Simulation summary

formula  symmetry  system  theory  result
ZnAlAsSe  R3m  electrons as charge carriers  HSE06 with spin–orbit coupling  maximum power factor divided by relaxation time at 300 K with a Seebeck coefficient magnitude of at least 100 μV/K 1.5 ×10¹⁰ W/(m K² s); maximum power factor divided by relaxation time at 600 K with a Seebeck coefficient magnitude of at least 100 μV/K 19 ×10¹⁰ W/(m K² s)
MgMoO4 (magnesium molybdenum oxide)  Cmcm  -  r²SCAN  root-mean-square displacement of magnesium atoms along a at 298 K 0.084 Å; Mg rms displacement from equilibrium along b, ⟨u_b²⟩^(1/2), at 298 K 0.085 Å; root mean square atomic displacement (Mg, ∥ c, 298 K) 0.081 Å; root-mean-square displacement of molybdenum atoms along a at 298 K 0.066 Å; Mo rms displacement from equilibrium along b, ⟨u_b²⟩^(1/2), at 298 K 0.070 Å; root mean square atomic displacement (Mo, ∥ c, 298 K) 0.080 Å